compound  symmetry  functional  result
Br4KNaRb2  P2/m, #10  r2SCAN+rVV10  electron density of states mass 0.37 m_e; effective density of conduction states at 300 K 5.7e+18 per cm³; distance to the next conduction band 1.22 eV; hole mass 3.2 m_e; hole density of states mass 5.0 m_e; effective density of valence states at 300 K 2.8e+20 per cm³
BaCuF7Ni  C2, #5  r2SCAN+U  electron density of states mass 10 m_e; effective density of conduction states at 300 K 8.1e+20 per cm³; distance to the next conduction band of its spin 0.00 eV; hole mass 21 m_e; hole density of states mass 14 m_e; effective density of valence states at 300 K 1.3e+21 per cm³
CeHO5S  P21/c, #14  r2SCAN+U  electron density of states mass 31 m_e; effective density of conduction states at 300 K 4.2e+21 per cm³; distance to the next conduction band of its spin 0.00 eV; distance to the conduction bottom of the other spin 0.75 eV; hole density of states mass 34 m_e; effective density of valence states at 300 K 5.1e+21 per cm³
strontium nitride hydride  R-3m, #166  r2SCAN  electron density of states mass 1.6 m_e; effective density of conduction states at 300 K 4.9e+19 per cm³; distance to the next conduction band 0.93 eV; hole mass 11 m_e; hole density of states mass 28 m_e; effective density of valence states at 300 K 3.8e+21 per cm³